First-principles data

When HfPtS4 [P2/m] (+2% strain along the [100] axis, no transverse cell relaxation) is calculated with MACE-MPA-0+D3(BJ) (machine-learned potential), the strain energy is 1.504 meV/atom and the tension-positive uniaxial stress is 1.149 GPa.
We ran DFT-PBE on Ba2HfPbO6 [P4/mmm] (+4.5% strain along the [100] axis, no transverse cell relaxation) and found that its strain energy is 20.70 meV/atom and its tension-positive uniaxial stress is 8.913 GPa.
When cubic BaZrO3 [Pm-3m] (-2% biaxial strain in the (111) plane) is calculated with MACE-MPA-0 (machine-learned potential), the strain energy is 10.79 meV/atom and the mean in-plane stress (negative in compression) is -5.712 GPa.
We ran PET-OMat-S (machine-learned potential) on La3YO6 [Cm] (+1% equibiaxial strain in (001)) and found that its strain energy is 2.219 meV/atom and its mean in-plane stress (negative in compression) is 2.178 GPa.